DFT results

## Zr2ON2 (P1)
DFT-r2SCAN results
electron DOS mass m_de: 0.76 m0
effective density of states in the conduction band at 300 K: 1.6e+19 per cm³
energy offset of the second conduction band from the first: 0.64 eV
effective mass of holes: 1.7 m0
valence-band density-of-states effective mass: 1.7 m0
valence band effective density of states N_v at 300 K: 5.4e+19 per cm³

## NaGdP2S6 (P-1)
DFT-r2SCAN results
electron DOS mass m_de: 21 m0
effective density of states in the conduction band at 300 K: 2.4e+21 per cm³
separation between the lowest conduction band and the next one of the same spin: 0.00 eV
ΔE from CBM to opposite-spin CBM: 0.26 eV
effective mass of holes: 2.1 m0
valence-band density-of-states effective mass: 3.3 m0

## C20H20N6NiO10 (P-1)
r2SCAN+rVV10 results
electron DOS mass m_de: 8.8 m0
effective density of states in the conduction band at 300 K: 6.5e+20 per cm³
separation between the lowest conduction band and the next one of the same spin: 0.03 eV
ΔE from CBM to opposite-spin CBM: 0.00 eV
valence-band density-of-states effective mass: 9.2 m0
valence band effective density of states N_v at 300 K: 7e+20 per cm³

## Th2Te3O11 (P21/c)
DFT-r2SCAN results
electron DOS mass m_de: 2.3 m0
effective density of states in the conduction band at 300 K: 8.5e+19 per cm³
energy offset of the second conduction band from the first: 0.00 eV
effective mass of holes: 3.1 m0
valence-band density-of-states effective mass: 3.3 m0
valence band effective density of states N_v at 300 K: 1.5e+20 per cm³

## K3Pm2YSe6 (C2/m)
r2SCAN+rVV10 results
electron DOS mass m_de: 1.4 m0
effective density of states in the conduction band at 300 K: 4e+19 per cm³
energy offset of the second conduction band from the first: 0.36 eV
effective mass of holes: 0.73 m0
valence-band density-of-states effective mass: 1.4 m0
valence band effective density of states N_v at 300 K: 4.1e+19 per cm³

## CuSiAsS (R3m)
DFT-r2SCAN results
electron DOS mass m_de: 0.91 m0
effective density of states in the conduction band at 300 K: 2.2e+19 per cm³
energy offset of the second conduction band from the first: 0.72 eV
effective mass of holes: 0.58 m0
valence-band density-of-states effective mass: 1.4 m0
valence band effective density of states N_v at 300 K: 4.1e+19 per cm³

## Y4Mn5ZrO15 (P1)
r2SCAN+U results
electron DOS mass m_de: 4.5 m0
effective density of states in the conduction band at 300 K: 2.4e+20 per cm³
separation between the lowest conduction band and the next one of the same spin: 0.04 eV
effective mass of holes: 6.1 m0
valence-band density-of-states effective mass: 4.7 m0
valence band effective density of states N_v at 300 K: 2.5e+20 per cm³

## Rb2ClF6 (I4/mmm)
DFT-r2SCAN results
electron DOS mass m_de: 22 m0
effective density of states in the conduction band at 300 K: 2.6e+21 per cm³
separation between the lowest conduction band and the next one of the same spin: 2.26 eV
valence-band density-of-states effective mass: 31 m0
valence band effective density of states N_v at 300 K: 4.3e+21 per cm³
E(VB) − E(VB−1) in the spin channel of the valence-band maximum: 0.22 eV

## BaAlB4O8(OH)·H2O (C2/c)
DFT-r2SCAN results
electron DOS mass m_de: 0.58 m0
effective density of states in the conduction band at 300 K: 1.1e+19 per cm³
energy offset of the second conduction band from the first: 0.25 eV
effective mass of holes: 15 m0
valence-band density-of-states effective mass: 14 m0
valence band effective density of states N_v at 300 K: 1.4e+21 per cm³

## NbHTeSe (R3m)
r2SCAN+rVV10 results
electron DOS mass m_de: 1.8 m0
effective density of states in the conduction band at 300 K: 6e+19 per cm³
energy offset of the second conduction band from the first: 0.92 eV
effective mass of holes: 0.85 m0
valence-band density-of-states effective mass: 2.6 m0
valence band effective density of states N_v at 300 K: 1e+20 per cm³

## platinum diselenide (R-3m)
r2SCAN+rVV10 results
electron DOS mass m_de: 1.6 m0
effective density of states in the conduction band at 300 K: 5e+19 per cm³
energy offset of the second conduction band from the first: 1.44 eV
effective mass of holes: 0.99 m0
valence-band density-of-states effective mass: 2.8 m0
valence band effective density of states N_v at 300 K: 1.2e+20 per cm³

## Na2LiNi3O6 (P-1)
r2SCAN+U results
electron DOS mass m_de: 5.0 m0
effective density of states in the conduction band at 300 K: 2.8e+20 per cm³
separation between the lowest conduction band and the next one of the same spin: 0.06 eV
effective mass of holes: 2.7 m0
valence-band density-of-states effective mass: 3.9 m0
valence band effective density of states N_v at 300 K: 1.9e+20 per cm³

## K3Cd2PuO6 (C2/m)
DFT-r2SCAN results
electron DOS mass m_de: 24 m0
effective density of states in the conduction band at 300 K: 3e+21 per cm³
separation between the lowest conduction band and the next one of the same spin: 0.42 eV
effective mass of holes: 9.5 m0
valence-band density-of-states effective mass: 8.1 m0
valence band effective density of states N_v at 300 K: 5.8e+20 per cm³

## FrLi2As (Pmmn)
r2SCAN+rVV10 results
electron DOS mass m_de: 0.20 m0
effective density of states in the conduction band at 300 K: 2.2e+18 per cm³
energy offset of the second conduction band from the first: 0.77 eV
effective mass of holes: 0.62 m0
valence-band density-of-states effective mass: 1.7 m0
valence band effective density of states N_v at 300 K: 5.8e+19 per cm³

## LiThBiS (P4/nmm)
DFT-r2SCAN results
electron DOS mass m_de: 0.92 m0
effective density of states in the conduction band at 300 K: 2.2e+19 per cm³
energy offset of the second conduction band from the first: 0.40 eV
effective mass of holes: 0.27 m0
valence-band density-of-states effective mass: 0.52 m0
valence band effective density of states N_v at 300 K: 9.4e+18 per cm³

## Rb2FeNpO6 (Fm-3m)
r2SCAN+U results
electron DOS mass m_de: 37 m0
effective density of states in the conduction band at 300 K: 5.6e+21 per cm³
separation between the lowest conduction band and the next one of the same spin: 0.09 eV
effective mass of holes: 2.1 m0
valence-band density-of-states effective mass: 7.4 m0
valence band effective density of states N_v at 300 K: 5e+20 per cm³

## TlSbH2F8 (C2/m)
r2SCAN+rVV10 results
electron DOS mass m_de: 0.90 m0
effective density of states in the conduction band at 300 K: 2.2e+19 per cm³
energy offset of the second conduction band from the first: 2.34 eV
effective mass of holes: 3.5 m0
valence-band density-of-states effective mass: 7.0 m0
valence band effective density of states N_v at 300 K: 4.6e+20 per cm³

## Yb2CoRhO6 (C2/m)
r2SCAN+U results
electron DOS mass m_de: 35 m0
effective density of states in the conduction band at 300 K: 5.2e+21 per cm³
separation between the lowest conduction band and the next one of the same spin: 0.00 eV
effective mass of holes: 5.0 m0
valence-band density-of-states effective mass: 8.0 m0
valence band effective density of states N_v at 300 K: 5.7e+20 per cm³

## La4As2O3S6 (Iba2)
DFT-r2SCAN results
electron DOS mass m_de: 1.0 m0
effective density of states in the conduction band at 300 K: 2.6e+19 per cm³
energy offset of the second conduction band from the first: 0.39 eV
effective mass of holes: 2.2 m0
valence-band density-of-states effective mass: 1.9 m0
valence band effective density of states N_v at 300 K: 6.4e+19 per cm³

## SmYO2(O2) (Cm)
DFT-r2SCAN results
electron DOS mass m_de: 2.8 m0
effective density of states in the conduction band at 300 K: 1.2e+20 per cm³
energy offset of the second conduction band from the first: 0.57 eV
effective mass of holes: 1.5 m0
valence-band density-of-states effective mass: 3.0 m0
valence band effective density of states N_v at 300 K: 1.3e+20 per cm³

## C13H14FNO6 (P-1)
r2SCAN+rVV10 results
electron DOS mass m_de: 9.9 m0
effective density of states in the conduction band at 300 K: 7.9e+20 per cm³
energy offset of the second conduction band from the first: 0.14 eV
effective mass of holes: 7.1 m0
valence-band density-of-states effective mass: 6.5 m0
valence band effective density of states N_v at 300 K: 4.2e+20 per cm³

## AgCoPaO4 (Imma)
r2SCAN+U results
electron DOS mass m_de: 1.0 m0
effective density of states in the conduction band at 300 K: 2.5e+19 per cm³
separation between the lowest conduction band and the next one of the same spin: 0.00 eV
effective mass of holes: 5.3 m0
valence-band density-of-states effective mass: 9.5 m0
valence band effective density of states N_v at 300 K: 7.4e+20 per cm³

## K2NaCo(NO2)6 (Fm-3)
r2SCAN+U results
electron DOS mass m_de: 9.4 m0
effective density of states in the conduction band at 300 K: 7.3e+20 per cm³
energy offset of the second conduction band from the first: 0.00 eV
effective mass of holes: 3.2 m0
valence-band density-of-states effective mass: 16 m0
valence band effective density of states N_v at 300 K: 1.6e+21 per cm³

## MgPtCm2O6 (P21/c)
DFT-r2SCAN results
electron DOS mass m_de: 4.1 m0
effective density of states in the conduction band at 300 K: 2.1e+20 per cm³
separation between the lowest conduction band and the next one of the same spin: 0.00 eV
effective mass of holes: 3.6 m0
valence-band density-of-states effective mass: 6.3 m0
valence band effective density of states N_v at 300 K: 4e+20 per cm³